## amorphous InGaZnO4 with a low mass density of 4.75 g cm⁻³, Ga atom (bonded to 4 O; 3.95 Å from the defect) at an O vacancy holding one H (charge -1; as H on metal; the missing O was bonded to 3 In; nearest metals In at 2.0 Å, In at 2.2 Å, In at 2.3 Å, Ga at 3.2 Å and Zn at 3.6 Å)
r²SCAN results
remark: such values missed their lab check; a learned potential made the glass; it may ionize in a larger cell; metals trap two of the electrons, and in HSE06 such forms are almost never as stable as charge +1
⁷¹Ga QCC (C_Q): -8.0 MHz
asymmetry parameter of the nuclear quadrupole interaction: 0.74